Computed values

Compound  Space group  Method  Result
GdV(PO4)2  C2  r2SCAN+U  ΔE_hull 32 meV per atom; volumetric mass density 4.62 g/cm^3
ScHfN2  P4/mmm, no. 123  r2SCAN  reflectance (λ = 450 nm) 3 %; reflectance (λ = 550 nm) 80 %; reflectance (λ = 633 nm) 90 %; reflectance (λ = 650 nm) 90 %